Computed values

Formula, Symmetry, System, Method, Remark, Result
(0001) face of 4H-SiC with each surface silicon capped by a single OH group, -, "band of the bend of OH bonded to Hf and Si (2 modes per cell) at the reacting site after the step O-H* + HfCl4 → O-HfCl3* + HCl, cell area 1.0 nm²", rev-vdW-DF2, an idealized termination; the product may have lower forms, harmonic freq. (intensity-weighted avg.) 1092 1/cm
quartz (SiO2), #154, "Hf_Si–Na_i center, N↑ − N↓ equivalent to 0 μB at q = +1 and 1 μB at q = 0", r2SCAN, one charge is never the lowest (negative U); from an extrapolated curve; such values missed their lab check, "Franck–Condon energy EFC in final charge state 0, from the ground-state geometry of initial charge state +1 1.37 eV; Huang–Rhys factor on the q = 0 potential energy surface, starting from the q = +1 structure 45"
ordered Hf0.5Zr0.5O2, #7, "Va_O–H_i center, O site, 2 Hf + 2 Zr neighbours at a mean 2.19 Å, net moment 0 μB at charge -1 and 1 μB at charge -2, metastable form at charge -2", DD-r2SCAN, -, ΔQ (-1/-2) 2.44 amu^½ Å; maximum displacement of any atom between the q = -1 and q = -2 geometries 0.27 Å
the aqueous cleavage of the Si-O bond of Si(OSiH3)F2-OSiH3 (a cluster model of SiO2) by acid hydrolysis with H3O⁺, -, "2 further explicit waters, etchant at 1 mol/L, associative path", ωB97M-V/SMD//B3LYP-D4, "this method missed its lab check; probably too high, as the hydronium must stay beside the bond", "electronic energy at the third saddle point (breaking Si···O bond, transfer of H) with the separated reactants taken as zero 26.3 kJ/mol; electronic energy of the product complex relative to the isolated reactants -8.9 kJ/mol"